crystal & symmetry & functional & result \\
\hline
CaMg$_{2}$Ge$_{2}$ & I4/mmm, tetragonal & DFT (PBEsol) & bulk modulus K 52 GPa \\
BaCuSeO$_{6}$ & P312, trigonal & DFT (PBEsol) & density of states within about 0.2 eV of the Fermi energy 0.561 states/eV per atom \\
Zr$_{2}$Ti$_{2}$BiSb & I4mm, tetragonal & r2SCAN meta-GGA & bulk modulus K 116 GPa \\
ordered In$_{0.75}$Ga$_{0.25}$P$_{0.5}$As$_{0.5}$ & Amm2, orthorhombic & DFT (PBEsol) & average volume per atom 25 Å³ per atom \\